{"compound": "single Mn atom on suspended single-layer GaS with one V_S in the top face", "method": "r²SCAN+rVV10", "remark": "this method missed its lab check", "binding energy at the most stable site, relative to the free atom (positive = bound) [eV]": 2.89, "transition-state energy relative to the isolated atom, for passage through the sheet [eV]": -0.35, "most favorable site energy measured from bulk manganese [eV]": 0.57, "ΔETS for passing through the sheet (ref. bulk Mn) [eV]": 3.11, "energy of the lowest-energy site referenced to the adatom on the pristine sheet [eV]": -2.60, "ETS for penetration vs. adatom on the pristine sheet [eV]": -0.06}
{"compound": "one Al atom on free-standing pristine monolayer 1H-WSe2", "method": "rev-vdW-DF2 on r²SCAN+rVV10 geometries", "remark": "the same calculation in r2SCAN+rVV10 missed its lab check", "binding energy at the most stable site, relative to the free atom (positive = bound) [eV]": 0.89, "transition-state energy relative to the isolated atom, for passage through the sheet [eV]": 1.67}
{"compound": "one Ta atom on suspended single-layer 1H-WSe2 with two adjacent Se2 double vacancies, each an empty column", "method": "rev-vdW-DF2 on r²SCAN+rVV10 geometries", "remark": "the same calculation in r2SCAN+rVV10 missed its lab check", "binding energy at the most stable site, relative to the free atom (positive = bound) [eV]": 7.03, "transition-state energy relative to the isolated atom, for passage through the sheet [eV]": -5.76, "energy of the lowest-energy site referenced to the adatom on the pristine sheet [eV]": -5.21, "ETS for penetration vs. adatom on the pristine sheet [eV]": -3.94}
{"compound": "copper", "space_group": "Fm-3m, No. 225", "system": "substitutional Mo-S pair (both on Cu sites), supercell size: 108 sites", "method": "DFT (r2SCAN)", "remark": "this method missed its lab check on indium's pairs in Cu and Ag; the interaction reaches far, so further shells and periodic images may matter", "Eb of the most stable configuration found (Eb > 0 for attraction) [eV]": 0.311}
{"compound": "single Pb atom on free-standing graphene with an N-doped divacancy (4 rim C atoms replaced by N)", "method": "rev-vdW-DF2 on r²SCAN+rVV10 geometries", "remark": "the same calculation in r2SCAN+rVV10 missed its lab check", "binding energy at the most stable site, relative to the free atom (positive = bound) [eV]": 4.65, "transition-state energy relative to the isolated atom, for passage through the sheet [eV]": 0.07, "energy of the lowest-energy site referenced to the adatom on the pristine sheet [eV]": -4.18, "ETS for penetration vs. adatom on the pristine sheet [eV]": 0.54}
{"compound": "single Fe atom on suspended single-layer GaSe with one V_Se in the top face", "method": "RPBE on r²SCAN+rVV10 geometries", "remark": "the same calculation in r2SCAN+rVV10 missed its lab check", "binding energy at the most stable site, relative to the free atom (positive = bound) [eV]": 3.86, "transition-state energy relative to the isolated atom, for passage through the sheet [eV]": -1.41, "energy of the lowest-energy site referenced to the adatom on the pristine sheet [eV]": -3.48, "ETS for penetration vs. adatom on the pristine sheet [eV]": -1.03}
{"compound": "aluminum", "space_group": "Fm-3m, No. 225", "system": "F-O complex (off-center substitutional F at the Al site, interstitial O), supercell size: 108 sites", "method": "DFT (r2SCAN)", "remark": "not checked against measurements; may include binding to the vacancy beside F; the interaction reaches far, so further shells and periodic images may matter", "Eb of the most stable configuration found (Eb > 0 for attraction) [eV]": 0.353}
{"compound": "one ruthenium atom on free-standing monolayer 1H-WSe2 with one tungsten vacancy", "method": "RPBE on r²SCAN+rVV10 geometries", "remark": "the same calculation in r2SCAN+rVV10 missed its lab check", "binding energy at the most stable site, relative to the free atom (positive = bound) [eV]": 9.14, "energy of the lowest-energy site referenced to the adatom on the pristine sheet [eV]": -7.54}
{"compound": "Na adatom on free-standing graphene with a F-passivated six-atom pore (one ring missing), one F on each of the 6 rim atoms", "method": "r²SCAN+rVV10", "remark": "this method missed its lab check", "binding energy at the most stable site, relative to the free atom (positive = bound) [eV]": 1.72, "transition-state energy relative to the isolated atom, for passage through the sheet [eV]": -1.46, "most favorable site energy measured from bulk sodium [eV]": -0.58, "ΔETS for passing through the sheet (ref. bulk Na) [eV]": -0.33, "energy of the lowest-energy site referenced to the adatom on the pristine sheet [eV]": -0.79, "ETS for penetration vs. adatom on the pristine sheet [eV]": -0.54}
{"compound": "one tin atom on an unsupported 1T-phase HfSe2 monolayer with one selenium vacancy on the upper side", "method": "rev-vdW-DF2 on r²SCAN+rVV10 geometries", "remark": "the same calculation in r2SCAN+rVV10 missed its lab check", "binding energy at the most stable site, relative to the free atom (positive = bound) [eV]": 2.98, "transition-state energy relative to the isolated atom, for passage through the sheet [eV]": 0.00, "energy of the lowest-energy site referenced to the adatom on the pristine sheet [eV]": -0.74, "ETS for penetration vs. adatom on the pristine sheet [eV]": 2.24}
{"compound": "free-standing monolayer h-BN with a four-atom hole (one N and its three neighbours) whose 6 rim atoms each carry one H, plus one adsorbed Rh atom", "method": "rev-vdW-DF2 on r²SCAN+rVV10 geometries", "remark": "the same calculation in r2SCAN+rVV10 missed its lab check", "binding energy at the most stable site, relative to the free atom (positive = bound) [eV]": 1.55, "transition-state energy relative to the isolated atom, for passage through the sheet [eV]": -1.10, "energy of the lowest-energy site referenced to the adatom on the pristine sheet [eV]": -0.22, "ETS for penetration vs. adatom on the pristine sheet [eV]": 0.23}
{"compound": "Ir", "space_group": "Fm-3m", "system": "C-H pair (interstitial C and interstitial H), 108-site supercell, 4.70 Å apart, sharing no host neighbours, C beside 6 Ir, H beside 6 Ir", "method": "DFT (r2SCAN)", "remark": "not checked against measurements", "pair binding energy (positive when binding is favorable) [eV]": -0.019}